Formula & Symmetry & Method & Remark & Result \\
\hline
LiAuTe (lithium gold telluride) & P6₃mc & PBEsol & - & polycrystalline shear modulus in the Voigt-Reuss-Hill approximation 13.48 GPa; polycrystalline Young's modulus (Hill) 37.58 GPa; C11 84.06 GPa; C12 62.63 GPa; C13 36.75 GPa; C33 90.98 GPa \\
Pd₂K₄S₃O₃ & Cm & PBEsol & - & polycrystalline shear modulus in the Voigt-Reuss-Hill approximation 15.81 GPa; polycrystalline Young's modulus (Hill) 41.70 GPa; maximum phonon frequency at Γ (simulation cell) 439.9 cm⁻¹; mixing energy relative to K₂PdO₃ and K₂PdS₃ in the C2/m structure 75.39 meV atom⁻¹; Hill-averaged Poisson ratio 0.319; aggregate compressional wave velocity VP 3.995 km s⁻¹ \\
Al₅P₃Sb₂ & R3m & PBEsol & - & polycrystalline shear modulus in the Voigt-Reuss-Hill approximation 37.04 GPa; polycrystalline Young's modulus (Hill) 94.33 GPa; C11 124.6 GPa; C12 43.25 GPa; C13 37.45 GPa \\
Mg₂SeTe & P3m1 & PBEsol & - & polycrystalline shear modulus in the Voigt-Reuss-Hill approximation 12.61 GPa; polycrystalline Young's modulus (Hill) 34.30 GPa; C11 59.60 GPa; C12 34.47 GPa; C13 29.83 GPa \\
LuScAu2O6 & P2/m & PBEsol & - & polycrystalline shear modulus in the Voigt-Reuss-Hill approximation 46.49 GPa; polycrystalline Young's modulus (Hill) 126.3 GPa; Hill-averaged Poisson ratio 0.358; aggregate compressional wave velocity VP 4.877 km s⁻¹; polycrystalline transverse sound velocity 2.291 km s⁻¹ \\
Al₄P₂AsSb & Pmm2 & PET-OMAD-S+D3(BJ) (machine-learned potential) & - & polycrystalline shear modulus in the Voigt-Reuss-Hill approximation 34.30 GPa; polycrystalline Young's modulus (Hill) 89.06 GPa; Hill-averaged Poisson ratio 0.298; Vickers hardness predicted by an empirical model 5.179 GPa; aggregate compressional wave velocity VP 5.918 km s⁻¹; polycrystalline transverse sound velocity 3.172 km s⁻¹ \\
Mg6SnO8 & Fm-3m & MACE-MPA-0 (machine-learned potential) & - & polycrystalline shear modulus in the Voigt-Reuss-Hill approximation 81.56 GPa; polycrystalline Young's modulus (Hill) 201.7 GPa; C11 200.9 GPa; C12 90.99 GPa; C44 106.3 GPa; Hill-averaged Poisson ratio 0.237 \\
La-Y-Cu-Ga compound LaYCu₂Ga₂ & P3̄m1 & PET-MAD-S 1.6 (machine-learned potential) & - & polycrystalline shear modulus in the Voigt-Reuss-Hill approximation 28.27 GPa; polycrystalline Young's modulus (Hill) 74.53 GPa; C11 126.4 GPa; C12 51.17 GPa; C13 51.71 GPa; C33 74.54 GPa \\
NbAs & I41md & r2SCAN & - & polycrystalline shear modulus in the Voigt-Reuss-Hill approximation 96.82 GPa; polycrystalline Young's modulus (Hill) 244.6 GPa; C11 292.5 GPa; C12 142.1 GPa; C13 114.7 GPa; C33 236.7 GPa \\
Y₂S₂Se & Immm & PBEsol & - & polycrystalline shear modulus in the Voigt-Reuss-Hill approximation 26.15 GPa; polycrystalline Young's modulus (Hill) 67.54 GPa; Hill-averaged Poisson ratio 0.291; aggregate compressional wave velocity VP 4.715 km s⁻¹; polycrystalline transverse sound velocity 2.559 km s⁻¹ \\
Hf₂W₃VC₆ (hafnium tungsten vanadium carbide) & P3m1 & PET-OMAD-S (machine-learned potential) & - & polycrystalline shear modulus in the Voigt-Reuss-Hill approximation 149.9 GPa; polycrystalline Young's modulus (Hill) 383.4 GPa; C11 461.5 GPa; C12 144.7 GPa; C13 239.0 GPa; C33 439.1 GPa \\
Y2AlN3 & P-3m1 & PBEsol & - & polycrystalline shear modulus in the Voigt-Reuss-Hill approximation 97.17 GPa; polycrystalline Young's modulus (Hill) 248.3 GPa; C11 320.1 GPa; C12 135.5 GPa; C13 96.46 GPa \\
CsRbK2Au2Bi2 & Pm & PBEsol & - & polycrystalline shear modulus in the Voigt-Reuss-Hill approximation 5.51 GPa; polycrystalline Young's modulus (Hill) 14.63 GPa; maximum phonon frequency at Γ (simulation cell) 151.4 cm⁻¹; mixing energy relative to CsK₃Au₂Bi₂ and CsRb₃Au₂Bi₂ in the Pm structure 5.395 meV atom⁻¹; Hill-averaged Poisson ratio 0.328; aggregate compressional wave velocity VP 1.876 km s⁻¹ \\
Rh-Ni-Mg compound RhNi₂Mg₃ & P4/mmm & MACE-MPA-0 (machine-learned potential) & - & polycrystalline shear modulus in the Voigt-Reuss-Hill approximation 45.35 GPa; polycrystalline Young's modulus (Hill) 116.7 GPa; C11 121.6 GPa; C12 77.86 GPa; C13 70.58 GPa; C33 136.9 GPa \\
ZnMn₃S₂Te₂ & Pm & MACE-MPA-0 (machine-learned potential) & doubtful & polycrystalline shear modulus in the Voigt-Reuss-Hill approximation 15.22 GPa; polycrystalline Young's modulus (Hill) 39.80 GPa; Hill-averaged Poisson ratio 0.308; aggregate compressional wave velocity VP 3.567 km s⁻¹; polycrystalline transverse sound velocity 1.880 km s⁻¹; ΘD (elastic) 209.9 K \\
YAuAgAl & F-43m & PET-OMat-S (machine-learned potential) & - & polycrystalline shear modulus in the Voigt-Reuss-Hill approximation 12.69 GPa; polycrystalline Young's modulus (Hill) 36.39 GPa; C11 106.6 GPa; C12 83.96 GPa; C44 13.71 GPa; Hill-averaged Poisson ratio 0.434 \\